Computed values

The (0001) facet of tristrontium diarsenide in P-3m1 (film thickness 6.7 Å) was studied in hybrid DFT (HSE06), where its calculated band gap equals 1.58 eV.

Within HISS, SrCa<sub>3</sub>Sc<sub>2</sub>Ag<sub>8</sub>Ge<sub>6</sub> in Fmm2 is found to have a calculated band gap of 0.00 eV.

Within HSE12s, Pt<sub>3</sub>Cu<sub>4</sub> in C2/m is found to have a calculated band gap of 0.00 eV.

Within hybrid DFT (HSE06), the (010) surface of W2Mo13 in P-1 (12.8 Å film) is found to have a calculated band gap of 0.00 eV.

Within DFT (LDA), the (100) surface of Y3Sc2InN6 in C2/m (15.0 Å film) is found to have a calculated band gap of 0.22 eV.

The (100) facet of Ag<sub>2</sub>ZnIn in I4/mmm (film thickness 8.3 Å) was studied in r2SCAN+SOC, where its calculated band gap equals 0.00 eV.

diantimony trisulfide in P-1 was studied in HSE12s, where its calculated band gap equals 2.58 eV. Experiment gives Sb2S3 (orthorhombic, Pnma) a band gap of 1.72 eV (298 K, direct).

The (10-10) facet of LuCuIn in P-62m (film thickness 12.6 Å) was studied in BEEF-vdW, where its calculated band gap equals 0.00 eV.

Within hybrid DFT (HSE06), a (110)-oriented slab of Y<sub>5</sub>RuCu<sub>4</sub> (approx. thickness 7 Å, Au instead of the outermost Cu) is found to have a calculated band gap of 0.00 eV.

Within SCAN0, elemental silicon in P4<sub>3</sub>2<sub>1</sub>2 is found to have a calculated band gap of 2.51 eV. As measured, Si (cubic, Fd-3m) has a band gap of 1.11 eV.

A (110)-oriented slab of LiNi<sub>2</sub>Si (approx. thickness 10 Å, Cd instead of the outermost Li) was studied in DFT (LDA), where its calculated band gap equals 0.00 eV.

A (100) film of Ni2AuZn (about 8 Å thick (on the ordered crystal's own axes), with Cu for the outermost Au) was studied in DFT-PBEsol, where its calculated band gap equals 0.00 eV.

Within DFT (r2SCAN), the (10-10) facet of Y<sub>3</sub>CuAl<sub>5</sub> in P-62m (film thickness 12.0 Å) is found to have a calculated band gap of 0.00 eV.

The (110) facet of Fe<sub>2</sub>Ir<sub>3</sub>Zn in P4/mmm (film thickness 5.7 Å) was studied in hybrid DFT (HSE06), where its calculated band gap equals 0.00 eV.

Within DFT-PBEsol, Rh<sub>5</sub>Cu in P4/mmm is found to have a calculated band gap of 0.00 eV.

Within DFT-PBEsol, LaSeO<sub>3</sub>F in P2<sub>1</sub>/m is found to have a calculated band gap of 4.10 eV.

A sheet of Ni2SnTe2 in P63/mmc (3 layers) was studied in HSE06+D3(BJ), where its calculated band gap equals 0.00 eV.

The (100) facet of Ti<sub>2</sub>Pd<sub>2</sub>Ag in P4/mbm (film thickness 3.7 Å) was studied in HISS, where its calculated band gap equals 0.00 eV.

Within DFT-PBEsol, Fe<sub>8</sub>Pt<sub>4</sub>NiPd in Amm2 is found to have a calculated band gap of 0.00 eV.

A 2D sheet of Zr<sub>2</sub>S<sub>3</sub>Se in C2/m (2L) was studied in HSE03, where its calculated band gap equals 1.34 eV.

The (110) surface of Mg2STe in I-42d (4.3 Å film) was studied in hybrid DFT (HSE06), where its calculated band gap equals 3.91 eV.

Within hybrid DFT (HSE06), YSc<sub>4</sub>Ir<sub>5</sub> in P4/mmm is found to have a calculated band gap of 0.00 eV.

Within rVV10, a sheet of HfZrS2Te2 in Cm (1 layer) is found to have a calculated band gap of 0.00 eV.

The (11-20) surface of Zr2NiP2 in P63/mmc (5.6 Å film) was studied in hybrid DFT (HSE06), where its calculated band gap equals 0.00 eV.

Within hybrid DFT (HSE06), the (10-11) facet of PdAu<sub>2</sub> in R-3m (film thickness 6.1 Å) is found to have a calculated band gap of 0.00 eV.

Within hybrid DFT (HSE06), the (010) surface of Sc6Ge2PTe3 in C2/m (5.9 Å film) is found to have a calculated band gap of 0.00 eV.

The (100) facet of Pt<sub>7</sub>Ag<sub>5</sub> in P2/m (film thickness 5.9 Å) was studied in hybrid DFT (HSE06), where its calculated band gap equals 0.00 eV.

The (11-20) facet of Sn<sub>2</sub>Ge<sub>3</sub>SeTe<sub>4</sub> in R3m (film thickness 8.7 Å) was studied in HISS, where its calculated band gap equals 1.29 eV.

The (110) facet of Y<sub>3</sub>Ag<sub>2</sub>In in P4/mmm (film thickness 7.6 Å) was studied in r2SCAN+SOC, where its calculated band gap equals 0.00 eV.

Within hybrid DFT (HSE06), TaRuAu in I4mm is found to have a calculated band gap of 0.35 eV.

NiSnBi in R-3m was studied in HSE12s, where its calculated band gap equals 0.00 eV.

Ta<sub>4</sub>W<sub>2</sub>Mo<sub>3</sub> in P-3m1 was studied in hybrid DFT (HSE06), where its calculated band gap equals 0.00 eV.